Formula	Symmetry	System	Method	Remark	Result	experimental value
MoTeO6	Pmn21	-1.5% biaxial strain in the (010) plane	PBE	doubtful	density of states N(E) averaged over approximately EF ± 0.4 eV 0.179 states/eV per atom	-
CoNi2B3	Amm2	+1% biaxial strain in the (001) plane	r2SCAN	-	density of states N(E) averaged over approximately EF ± 0.4 eV 0.379 states/eV per atom	-
CoNi₃Si₈	R3̄m, #166	(0001) in-plane biaxial strain of -0.5%	PBE	-	(0001) out-of-plane strain 0.335 %	-
Ti₇NbC₄	R3m, #160	(101̄0) in-plane biaxial strain of -2.4%	PBE	-	mean atomic volume 13.1 Å3/atom	-
Sr₄MgTi₃O₁₀	Cm, #8	-	PBE	doubtful: it includes the strain energy of another functional's geometry	ΔEf -2.97 eV atom⁻¹	-
Li₂MnCl₄	Fmmm, #69	(001) in-plane biaxial strain of -1.5%	PBEsol	-	maximum site-projected spin moment 4.508 μB	-
B3 BeTe	-	-	PBE0@PBE	-	calculated lowest direct bandgap 5.149 eV	smallest direct gap = 4.2 eV
InGa₄AlP₆	Cm, #8	-	HSE06@PBE	-	calculated lowest direct bandgap 2.077 eV	-